First-principles data

W at the Σ13 (31-40)[0001] symmetric tilt grain boundary in hcp Ru, area per solute atom of 0.83 nm² / r2SCAN (remark: not checked against measurements; the host has moments that may be an artifact) / solute energy at the most stable free-surface site on either side of the fracture, relative to substitutional solution in bulk Ru (negative = segregates): -0.35 eV